Calculated properties

1. ordered CuIn0.5Ga0.5O2 (#44): HSE06 calculated largest energy gap near the Fermi level 1.942 eV, calculated energy gap between occupied and unoccupied states 1.942 eV
2. BiInSb2Se6 (#8), free-standing 2D crystal, 2 layers: r²SCAN+D4 cleavage energy Ecl 0.26 J m-2